First-principles data

PBEsol + Boltzmann transport with a constant mean free path predicts that YRh<sub>2</sub>B<sub>2</sub>C [#139] (r2SCAN structure) (remark: the same calculation in r2SCAN missed its lab check) has an apparent Hall density at T = 295 K based on the magnitude of the average R<sub>H</sub> of 2.33 ×10²² cm⁻³ and a Hall mobility at 295 K normalized to a 1 nm mean free path of 2.06 cm²/(V s).
r2SCAN + Boltzmann transport with a constant mean free path gives C14 Laves phase Na<sub>2</sub>Ba (r2SCAN structure) (remark: this method missed its lab check; a lower, magnetic state may exist; the bands' parts of the mean Hall coefficient nearly cancel, so unequal scattering could change even its sign) an apparent Hall density at T = 295 K based on the magnitude of the average R<sub>H</sub> of 0.533 ×10²² cm⁻³ and a Hall mobility at 295 K normalized to a 1 nm mean free path of 3.05 cm²/(V s).
PBEsol + Boltzmann transport with a constant mean free path predicts that ZrReSi [#189] (r2SCAN structure) (remark: the same calculation in r2SCAN missed its lab check; so anisotropic that a polycrystal's value can lie far from the mean) has an apparent Hall density at T = 295 K based on the magnitude of the average R<sub>H</sub> of 0.389 ×10²² cm⁻³ and a Hall mobility at 295 K normalized to a 1 nm mean free path of 4.37 cm²/(V s).
r2SCAN with spin–orbit coupling + Boltzmann transport with a constant mean free path predicts that pyrite-type nickel diarsenide (r2SCAN structure) (remark: the same calculation in r2SCAN missed its lab check) has an apparent Hall density at T = 295 K based on the magnitude of the average R<sub>H</sub> of 0.361 ×10²² cm⁻³ and a Hall mobility at 295 K normalized to a 1 nm mean free path of 4.71 cm²/(V s).
LAK + Boltzmann transport with a constant mean free path gives rhodium silicide (RhSi) [#14] (r2SCAN structure, axes a < b < c) (remark: the same calculation in r2SCAN missed its lab check) an apparent Hall density at T = 295 K based on the magnitude of the average R<sub>H</sub> of 0.683 ×10²² cm⁻³ and a Hall mobility at 295 K normalized to a 1 nm mean free path of 0.914 cm²/(V s).
PBEsol + Boltzmann transport with a constant mean free path predicts that Ba<sub>5</sub>Sn<sub>3</sub> [#140] (r2SCAN structure) (remark: the same calculation in r2SCAN missed its lab check; so anisotropic that a polycrystal's value can lie far from the mean) has an apparent Hall density at T = 295 K based on the magnitude of the average R<sub>H</sub> of 0.252 ×10²² cm⁻³ and a Hall mobility at 295 K normalized to a 1 nm mean free path of 2.34 cm²/(V s).
r2SCAN with spin–orbit coupling + Boltzmann transport with a constant mean free path predicts that CsCl-type LaAg [Pm-3m] (r2SCAN structure) (remark: the same calculation in r2SCAN missed its lab check; the lattice has imaginary phonons at 295 K in one or more functionals) has an apparent Hall density at T = 295 K based on the magnitude of the average R<sub>H</sub> of 4.44 ×10²² cm⁻³ and a Hall mobility at 295 K normalized to a 1 nm mean free path of 1.15 cm²/(V s).
PBEsol + Boltzmann transport with a constant mean free path gives ordered Mg<sub>0.625</sub>Hg<sub>0.375</sub> [#193] (r2SCAN structure) (remark: the same calculation in r2SCAN missed its lab check) an apparent Hall density at T = 295 K based on the magnitude of the average R<sub>H</sub> of 1.65 ×10²² cm⁻³ and a Hall mobility at 295 K normalized to a 1 nm mean free path of 2.38 cm²/(V s).
LAK + Boltzmann transport with a constant mean free path gives MoNi3 [Pmmn] (r2SCAN structure, axes a < c < b) (remark: the same calculation in r2SCAN missed its lab check; so anisotropic that a polycrystal's value can lie far from the mean) an apparent Hall density at T = 295 K based on the magnitude of the average R<sub>H</sub> of 10.4 ×10²² cm⁻³ and a Hall mobility at 295 K normalized to a 1 nm mean free path of 0.577 cm²/(V s).
r2SCAN + Boltzmann transport with a constant mean free path gives Ni2CuSn [Fm-3m] (r2SCAN structure) (remark: this method missed its lab check; the lattice has imaginary phonons at 295 K in one or more functionals; the bands' parts of the mean Hall coefficient nearly cancel, so unequal scattering could change even its sign) an apparent Hall density at T = 295 K based on the magnitude of the average R<sub>H</sub> of 69.6 ×10²² cm⁻³ and a Hall mobility at 295 K normalized to a 1 nm mean free path of 0.126 cm²/(V s).
PBEsol + Boltzmann transport with a constant mean free path gives YAuIn [#189] (r2SCAN structure) (remark: the same calculation in r2SCAN missed its lab check; so anisotropic that a polycrystal's value can lie far from the mean) an apparent Hall density at T = 295 K based on the magnitude of the average R<sub>H</sub> of 0.381 ×10²² cm⁻³ and a Hall mobility at 295 K normalized to a 1 nm mean free path of 6.81 cm²/(V s).
HSE06 + Boltzmann transport with a constant mean free path gives Ba<sub>4</sub>Bi<sub>3</sub> [#220] (r2SCAN structure) (remark: the same calculation in r2SCAN missed its lab check; without dispersion, so weakly bound layers or chains may lie too far apart) an apparent Hall density at T = 295 K based on the magnitude of the average R<sub>H</sub> of 0.380 ×10²² cm⁻³ and a Hall mobility at 295 K normalized to a 1 nm mean free path of 3.71 cm²/(V s).
HSE06 + Boltzmann transport with a constant mean free path predicts that AlB2-type niobium diboride [#191] (r2SCAN structure) (remark: the same calculation in r2SCAN missed its lab check) has an apparent Hall density at T = 295 K based on the magnitude of the average R<sub>H</sub> of 5.19 ×10²² cm⁻³ and a Hall mobility at 295 K normalized to a 1 nm mean free path of 1.99 cm²/(V s).
LAK + Boltzmann transport with a constant mean free path predicts that LuPb<sub>3</sub> [#221] (r2SCAN structure) (remark: the same calculation in r2SCAN missed its lab check) has an apparent Hall density at T = 295 K based on the magnitude of the average R<sub>H</sub> of 2.68 ×10²² cm⁻³ and a Hall mobility at 295 K normalized to a 1 nm mean free path of 2.36 cm²/(V s).
LAK + Boltzmann transport with a constant mean free path predicts that Pd2Sb [Cmc21] (r2SCAN structure, axes a < c < b) (remark: the same calculation in r2SCAN missed its lab check) has an apparent Hall density at T = 295 K based on the magnitude of the average R<sub>H</sub> of 3.43 ×10²² cm⁻³ and a Hall mobility at 295 K normalized to a 1 nm mean free path of 0.646 cm²/(V s).
r2SCAN with spin–orbit coupling + Boltzmann transport with a constant mean free path gives NaLi5Sn4 [R3m] (r2SCAN structure) (remark: the same calculation in r2SCAN missed its lab check) an apparent Hall density at T = 295 K based on the magnitude of the average R<sub>H</sub> of 0.637 ×10²² cm⁻³ and a Hall mobility at 295 K normalized to a 1 nm mean free path of 2.69 cm²/(V s).
LAK + Boltzmann transport with a constant mean free path predicts that Hg3NbF6 [P-31m] (r2SCAN structure) (remark: the same calculation in r2SCAN missed its lab check; without dispersion, so weakly bound layers or chains may lie too far apart; the mean Hall coefficient's sign depends on the scattering that is assumed; may not be converged; so anisotropic that a polycrystal's value can lie far from the mean; numerically unsure, as it hardly conducts in one direction) has an apparent Hall density at T = 295 K based on the magnitude of the average R<sub>H</sub> of 1.94 ×10²² cm⁻³.
r2SCAN + Boltzmann transport with a constant mean free path gives KHg2-type SrAl<sub>2</sub> (r2SCAN structure, axes a < c < b) (remark: this method missed its lab check; the bands' parts of the mean Hall coefficient nearly cancel, so unequal scattering could change even its sign; so anisotropic that a polycrystal's value can lie far from the mean) an apparent Hall density at T = 295 K based on the magnitude of the average R<sub>H</sub> of 1.58 ×10²² cm⁻³ and a Hall mobility at 295 K normalized to a 1 nm mean free path of 0.738 cm²/(V s).
LAK + Boltzmann transport with a constant mean free path gives Hf2Au [I4/mmm] (r2SCAN structure) (remark: the same calculation in r2SCAN missed its lab check) an apparent Hall density at T = 295 K based on the magnitude of the average R<sub>H</sub> of 0.966 ×10²² cm⁻³ and a Hall mobility at 295 K normalized to a 1 nm mean free path of 2.86 cm²/(V s).
PBEsol + Boltzmann transport with a constant mean free path gives YRu2Ge2 [I4/mmm] (r2SCAN structure) (remark: the same calculation in r2SCAN missed its lab check) an apparent Hall density at T = 295 K based on the magnitude of the average R<sub>H</sub> of 3.81 ×10²² cm⁻³ and a Hall mobility at 295 K normalized to a 1 nm mean free path of 1.17 cm²/(V s).
r2SCAN + Boltzmann transport with a constant mean free path gives YPdZn [#189] (r2SCAN structure) (remark: this method missed its lab check; so anisotropic that a polycrystal's value can lie far from the mean) an apparent Hall density at T = 295 K based on the magnitude of the average R<sub>H</sub> of 5.01 ×10²² cm⁻³ and a Hall mobility at 295 K normalized to a 1 nm mean free path of 0.870 cm²/(V s).
r2SCAN with spin–orbit coupling + Boltzmann transport with a constant mean free path gives LiPdAl<sub>2</sub> [#225] (r2SCAN structure) (remark: the same calculation in r2SCAN missed its lab check) an apparent Hall density at T = 295 K based on the magnitude of the average R<sub>H</sub> of 2.68 ×10²² cm⁻³ and a Hall mobility at 295 K normalized to a 1 nm mean free path of 2.14 cm²/(V s).
LAK + Boltzmann transport with a constant mean free path predicts that La<sub>3</sub>HfSb<sub>5</sub> [#193] (r2SCAN structure) (remark: the same calculation in r2SCAN missed its lab check; without dispersion, so weakly bound layers or chains may lie too far apart; may not be converged; so anisotropic that a polycrystal's value can lie far from the mean) has an apparent Hall density at T = 295 K based on the magnitude of the average R<sub>H</sub> of 0.736 ×10²² cm⁻³ and a Hall mobility at 295 K normalized to a 1 nm mean free path of 2.15 cm²/(V s).
r2SCAN + Boltzmann transport with a constant mean free path gives YNi4B [P6/mmm] (r2SCAN structure) (remark: this method missed its lab check; the bands' parts of the mean Hall coefficient nearly cancel, so unequal scattering could change even its sign; so anisotropic that a polycrystal's value can lie far from the mean) an apparent Hall density at T = 295 K based on the magnitude of the average R<sub>H</sub> of 19.1 ×10²² cm⁻³ and a Hall mobility at 295 K normalized to a 1 nm mean free path of 0.206 cm²/(V s).
LAK + Boltzmann transport with a constant mean free path gives Fe<sub>3</sub>Al<sub>2</sub>Si<sub>4</sub> [#63] (r2SCAN structure, axes a < c < b) (remark: the same calculation in r2SCAN missed its lab check; so anisotropic that a polycrystal's value can lie far from the mean; numerically unsure, as it hardly conducts in one direction) an apparent Hall density at T = 295 K based on the magnitude of the average R<sub>H</sub> of 0.215 ×10²² cm⁻³.
LAK + Boltzmann transport with a constant mean free path predicts that BaSn<sub>3</sub> [#194] (r2SCAN structure) (remark: the same calculation in r2SCAN missed its lab check; so anisotropic that a polycrystal's value can lie far from the mean) has an apparent Hall density at T = 295 K based on the magnitude of the average R<sub>H</sub> of 1.19 ×10²² cm⁻³.
PBEsol + Boltzmann transport with a constant mean free path predicts that CuSe2 [Pnnm] (r2SCAN structure, axes c < a < b) (remark: the same calculation in r2SCAN missed its lab check) has an apparent Hall density at T = 295 K based on the magnitude of the average R<sub>H</sub> of 3.01 ×10²² cm⁻³ and a Hall mobility at 295 K normalized to a 1 nm mean free path of 1.54 cm²/(V s).
PBEsol + Boltzmann transport with a constant mean free path gives SrGaGe [#194] (r2SCAN structure) (remark: the same calculation in r2SCAN missed its lab check; the mean Hall coefficient's sign depends on the scattering that is assumed) an apparent Hall density at T = 295 K based on the magnitude of the average R<sub>H</sub> of 3.65 ×10²² cm⁻³ and a Hall mobility at 295 K normalized to a 1 nm mean free path of 0.634 cm²/(V s).
r2SCAN + Boltzmann transport with a constant mean free path predicts that Zr2Al4C5 [R-3m] (r2SCAN structure) (remark: this method missed its lab check; so anisotropic that a polycrystal's value can lie far from the mean) has an apparent Hall density at T = 295 K based on the magnitude of the average R<sub>H</sub> of 0.650 ×10²² cm⁻³ and a Hall mobility at 295 K normalized to a 1 nm mean free path of 2.41 cm²/(V s).
r2SCAN with spin–orbit coupling + Boltzmann transport with a constant mean free path predicts that B11 TiAu [#129] (r2SCAN structure) (remark: the same calculation in r2SCAN missed its lab check; so anisotropic that a polycrystal's value can lie far from the mean) has an apparent Hall density at T = 295 K based on the magnitude of the average R<sub>H</sub> of 5.37 ×10²² cm⁻³ and a Hall mobility at 295 K normalized to a 1 nm mean free path of 0.819 cm²/(V s).
PBEsol + Boltzmann transport with a constant mean free path gives Ni<sub>2</sub>VGa [#225] (r2SCAN structure) (remark: the same calculation in r2SCAN missed its lab check; the lattice has imaginary phonons at 295 K in one or more functionals) an apparent Hall density at T = 295 K based on the magnitude of the average R<sub>H</sub> of 3.47 ×10²² cm⁻³ and a Hall mobility at 295 K normalized to a 1 nm mean free path of 1.64 cm²/(V s).
HSE06 + Boltzmann transport with a constant mean free path gives ThCr2Si2-type SrCo<sub>2</sub>Si<sub>2</sub> [#139] (r2SCAN structure) (remark: the same calculation in r2SCAN missed its lab check; the mean Hall coefficient's sign depends on the scattering that is assumed) an apparent Hall density at T = 295 K based on the magnitude of the average R<sub>H</sub> of 5.60 ×10²² cm⁻³ and a Hall mobility at 295 K normalized to a 1 nm mean free path of 0.508 cm²/(V s).